{"formula": "N on O's site with added F near the interface of amorphous HfO2 on amorphous In2O3", "case": "2.3 Å into the amorphous In2O3 from interface 1", "xc": "r2SCAN meta-GGA", "remark": "one site in one model; shallow levels aren't counted; includes a wider rearrangement of the stack", "energetically favored charge state with the Fermi level at the top of the valence band of amorphous In2O3 [e]": 6, "stable defect charge for the Fermi level at the bottom of the conduction band of amorphous In2O3 [e]": 3}